DFT results

DFT-PBEsol predicts that the solute W on the (110) surface of Mo [Im-3m] (unreconstructed, with the step along [1-11], on the vicinal (5 4 -1) surface with terraces 11.5 Å wide, one W per 8.1 Å of step, with W in place of a top-layer Mo atom in the terrace's middle) has a magnetic moment on the W atom of 0.0 μ_B.